DFT-r2SCAN run on MoSi15(CN2)8N16 [P1, triclinic] finished: bulk modulus B0 = 88 GPa